Zr2Sn (No. 140) was studied in DFT-HSE06, where its ΔEf equals -0.54 eV/atom.

Sr5Sb2OTe (No. 123) was studied in DFT-r2SCAN, where its effective mass of electrons equals 0.26 mₑ.

Within DFT-HSE06, InSi5 (P4/mmm) (remark: without LO-TO splitting) is found to have a highest-frequency Γ mode without LO–TO splitting of 368 cm^-1.

MnTe5 (No. 10) was studied in DFT-PBEsol, where its average volume per atom equals 29.2 Å3/atom.

Y2Zr4Pt5Rh (No. 139) was studied in DFT-HSE06, where its ΔEf equals -1.15 eV/atom.

SrCaPtAu (F-43m) was studied in SG4, where its ΔEf equals -0.62 eV/atom.

MgLa2SiO6 (No. 148) was studied in LDA+U, where its static dielectric constant κ equals 23.7.

MoNi (P4/mmm) (on the lattice of MoIr) was studied in HISS, where its calculated band-gap energy equals 0.00 eV.

Within DFT-HSE06, HgMg3STe3 (P3m1) is found to have a calculated Eg^dir of 1.377 eV and a hole effective mass (harmonic mean over directions) of 0.287 mₑ.

Within DFT-PBEsol, Cs4Na2Li2Te3Se (No. 42) is found to have a longitudinal sound velocity vl (polycrystalline) of 2.628 km/s, a polycrystalline shear wave velocity of 1.434 km/s and a θD from elastic constants of 145.3 K.

Within PET-OMat-S+D3(BJ) (machine-learned potential), Sr3SeO6 (No. 148) is found to have a lowest zone-center optical phonon frequency (negative if imaginary) of 90.61 cm^-1.

Within OFR2, V2TaC2 (No. 15) is found to have a ΔEf of -0.60 eV/atom.

Within r²SCANh, LiGaSSe (I212121) (-3% biaxial strain in the (010) plane) is found to have a calculated Eg^dir of 3.847 eV, an E(ε) − E(0) of 8.950 meV per atom and an average in-plane stress (tensile positive) of -2.311 GPa.

AgCuCo2O4 (No. 187) was studied in DFT-r2SCAN (remark: without LO-TO splitting), where its highest-frequency Γ mode without LO–TO splitting equals 732 cm^-1.

HfTiN2O (No. 107) was studied in DFT-r2SCAN, where its calculated band-gap energy equals 1.38 eV.

Within DFT-r2SCAN, ZrTaSi2 (P21/m) is found to have a ΔEf of -0.69 eV/atom.